First-principles data

At the a calculation of effective masses (r²SCAN on HSE06's structure, without spin-orbit coupling) level, pyrite-type CdS2 [Pa-3] shows a mean hole mass in r2SCAN of 0.58 mₑ, a density-of-states mass of the electrons of 2.36 mₑ, an electron mass in the lightest direction of 0.64 mₑ, an electron mass in the heaviest direction of 0.64 mₑ, an electrons' distance to the next band at their edge of 0.87 eV and a density-of-states mass of the holes of 1.50 mₑ.
At the a calculation of effective masses (r²SCAN on HSE06's structure, without spin-orbit coupling) level, tetragonal Li2ZnO2 [P42/nmc] shows a mean hole mass in r2SCAN of 2.34 mₑ, a density-of-states mass of the electrons of 0.42 mₑ, an electron mass in the lightest direction of 0.41 mₑ, an electron mass in the heaviest direction of 0.44 mₑ, an electrons' distance to the next band at their edge of 1.67 eV and a density-of-states mass of the holes of 5.52 mₑ.